DFT results

Al6N5P in R3 by hybrid DFT (HSE06) → average volume per atom 11.7 Å³ per atom
HfAu4Ag in C2/m by DFT (r2SCAN) (remark: doubtful: it relaxed to a cell whose proportions differ from the given one's by over 8%) → frequency of the lowest Γ-point optical mode (negative values denote imaginary frequencies) 64.75 cm^-1
WFeCo6 in P4/mmm by DFT (PBEsol) (remark: not the ground state; doubtful) → ⟨d_NN⟩ 2.449 Å, unit-cell parameter a 4.954 Å, mean distance d_avg of the 12 nearest atoms from the Co site 2.475 Å
YNbSe₄ in No. 15, +2.25% (100) biaxial strain, out-of-plane dimension fixed by DFT (r2SCAN) → calculated band-gap energy 0.28 eV
Pt₇Si in No. 225 by DFT (PBEsol) → frequency of the lowest Γ-point optical mode (negative values denote imaginary frequencies) -105.2 cm^-1
HfNbCrN₃ in No. 12 by DFT (PBEsol) (remark: not the ground state) → magnetic moment 0.34 μB/atom
LaAl₂Si₂ in No. 164 by optB88-vdW → average volume per atom 21.9 Å³ per atom
Mg3BeN2O in P4/mmm by RPA@r2SCAN → heat of formation -1.51 eV atom⁻¹